Computed values

[HSE06-D3(BJ)//r2SCAN+rVV10 with a ωB97M-V cluster correction] Si(110) with a monolayer of H (one on each outermost Si atom), etch step (*Si)(*SiH)SiCl2 + Cl2(g) → (*SiH)SiCl3 + *SiCl (Cl2 breaking the Si-Si back bond; once the site has reacted with 1 HCl), 1.25 nm² surface cell (remark: not checked against measurements): initial-state adsorption energy Ead (negative for binding) = -0.23 eV, ΔE (separated reactants → product) = -4.39 eV
[ωB97M-V//r2SCAN+rVV10 with a CCSD(T) cluster correction] α-cristobalite SiO2(101) with 4.9 Q3 silanols per nm², etch step (*NH)(*O)2SiF + HF(g) → (*O)2SiF2···*NH2 (HF adding across the Si-N back bond; NH in place of one of the site's O neighbours), 1.63 nm² surface cell (remark: not checked against measurements): binding energy of the reactant on the surface before reaction (negative if bound) = -0.40 eV, ΔE_rxn (separated reactants → product) = -0.37 eV
[r2SCAN+rVV10] H-covered GaN(0001)-2×2 with N adatoms, reaction SiH4(g) + H* → SiH3* + H2(g) (exchange with a surface group; the molecule's Si atom gives one of its own H atoms to the leaving group, and takes the surface's) at a surface N adatom, 1.05 nm² cell (remark: not checked against measurements): pre-reaction adsorption energy, negative when bound = -0.25 eV, reaction energy from separated reactants to separated products = -0.50 eV
[HSE06-D3(BJ)//r2SCAN+rVV10] β-Si3N4(0001) with 6.0 NH2 and 6.0 NH per nm², reaction N-GaEt2* + NH3 → N-GaEt(NH2)* + C2H6 (co-reactant's ligand exchange; following N-H* + GaEt3 → N-GaEt2* + C2H6; the grafted Ga is bonded to one N and one NH2 of the surface), 1.50 nm² cell (remark: not checked against measurements): pre-reaction adsorption energy, negative when bound = -0.44 eV, reaction energy from separated reactants to separated products = -0.66 eV, energy of reaction from isolated reactants to isolated products, at the best site identified = -0.79 eV, reaction energy from separated reactants to adsorbed products, before desorption = -0.90 eV, E_des (product) = 0.24 eV
[HSE06-D3(BJ)//r2SCAN+rVV10] stepped (0001) surface of 4H-SiC (bilayer step height), all other surface sites capped by H, reaction SiH4(g) → SiH3* + H* (dissociative adsorption; SiH3 goes to the C atom and H to the Si atom) at an atom of a step's edge and a top atom bonded to it (bare C and bare Si), 2.62 nm² surface cell (remark: not checked against measurements): pre-reaction adsorption energy, negative when bound = -0.57 eV, reaction energy ΔE, separated reactants → product = -2.89 eV
[r2SCAN+rVV10] H:Si0.5Ge0.5(100)-2×1 (two H per dimer, one on each atom), reaction Si-H* + ZnEt2 → Si-ZnEt* + C2H6 (ligand exchange on a hydrogen-ended surface), 1.22 nm² surface cell (remark: not checked against measurements; one random arrangement of the alloy): pre-reaction adsorption energy, negative when bound = -0.55 eV, reaction energy from separated reactants to separated products = -1.10 eV, reaction energy from separated reactants to adsorbed products, before desorption = -1.36 eV, E_des (product) = 0.26 eV